We ran PBE+D3 on a 2D sheet of monoclinic Sb4SeS5 (Cm) (1L) and found that its calculated energy band gap is 0.7 eV. We ran PBEsol on the (0001) surface of CO2 (P3121) (6.1 Å film) and found that its VBM depth below vacuum is 9.2 eV.